First-principles data

According to r2SCAN+rVV10, BiTa$_2$S$_7$ [#140] has a magnetic moment per atom of 0.00 μB per atom.
According to DFT-r2SCAN, VSi$_{19}$CN$_{29}$H$_{10}$ [#1] has a magnetic moment per atom of 0.00 μB per atom.
At the DFT-r2SCAN level, W$_2$B [#70] shows a magnetic moment per atom of 0.00 μB per atom.
According to r2SCAN+U, SrMnWO$_6$ [#33] has a magnetic moment per atom of 0.00 μB per atom.
According to DFT-r2SCAN, ScV$_2$Ge [#141] has a magnetic moment per atom of 0.00 μB per atom.
According to DFT-r2SCAN, ScAlO3 [R-3] has a magnetic moment per atom of 0.00 μB per atom.
According to DFT-r2SCAN, GdRuO$_3$ [#62] (remark: the magnetic order is undecided) has a magnetic moment per atom of 0.00 μB per atom.
At the r2SCAN+U+rVV10 level, FeO(OH) [#26] shows a magnetic moment per atom of 0.00 μB per atom.
According to r2SCAN+D4, La$_2$PtBiSb [#160] has a magnetic moment per atom of 0.00 μB per atom.
At the DFT-r2SCAN level, ZrMo$_2$O$_6$ [#14] shows a magnetic moment per atom of 0.00 μB per atom.
At the DFT-r2SCAN level, LuScVFe$_3$ [#186] shows a magnetic moment per atom of 0.45 μB per atom.
At the DFT-r2SCAN level, Mn2TiO6 [P21] shows a magnetic moment per atom of 0.00 μB per atom.
At the r2SCAN+U level, ZnPtCrO$_3$ [#2] shows a magnetic moment per atom of 0.00 μB per atom.
At the r2SCAN+rVV10 level, ZnGaSe$_2$ [#121] shows a magnetic moment per atom of 0.00 μB per atom.
According to r2SCAN+rVV10, GaP$_3$N$_6$ [#2] has a magnetic moment per atom of 0.00 μB per atom.
At the DFT-r2SCAN level, Mn$_4$NH$_3$ [#221] shows a magnetic moment per atom of 0.00 μB per atom.